* HfZrO2Se2 in R3: r²SCAN computed Kane energy of the transition across the least direct gap 0.02 eV
* SbOI in P4/nmm: r2SCAN+D4 formation energy -0.9 eV/atom
* RbAgAu₂Te₂ in C2/m: r2SCAN+rVV10 static dielectric constant 10
* RbSbSe₂ in C2/c: r2SCAN, of the electrons alone birefringence 0.923, refractive index 2.365
* NbFeSb in F-43m, element: Sb: r2SCAN, harmonic lowest optical phonon at Γ (negative if imaginary) by r2SCAN 209 cm⁻¹, highest phonon at Γ without the LO shift by r2SCAN 266 cm⁻¹, lowest phonon among the waves that double the cell (negative if imaginary) by r2SCAN 104 cm⁻¹, most imaginary phonon (negative, or 0 if there is none) by r2SCAN 0 cm⁻¹, top of the phonon spectrum by r2SCAN 358 cm⁻¹, mean phonon frequency by r2SCAN 205 cm⁻¹
* Zn₂BrF₃ in P2₁: r²SCAN formation energy -2.1 eV/atom
* orthorhombic CaNbO₃: PBEsol with the coupling to phonons Sommerfeld coefficient γ 4.93 mJ/(mol K²)
* La2URu3 in P63/mmc: r²SCAN formation energy -0.5 eV/atom